Simulation summary

Zn11SiSb10 [P1] by r²SCAN => ΔEf 0.0 eV per atom
GeSb4Se4 [P-3m1] by r²SCAN+rVV10 => ΔEf -0.2 eV per atom
Fe3Ir [Fm-3m] by r²SCAN => ΔEf -0.2 eV per atom
Cu5V2O8 [P21/c] by r²SCAN+U => ΔEf -1.4 eV per atom
tungsten pentoxide [Pba2] by r²SCAN+U => ΔEf -2.1 eV per atom [expt.: W2O5 (phase not stated): formation enthalpy -337.9 kcal/mol (298 K)]
Sr2LaNb4SbO8 [P21/m] by r²SCAN => ΔEf -2.7 eV per atom
TiV2O7 [Cc] by r²SCAN+U+rVV10 => ΔEf -2.6 eV per atom
aluminum monosulfide [Pnnm] by r²SCAN => ΔEf -1.0 eV per atom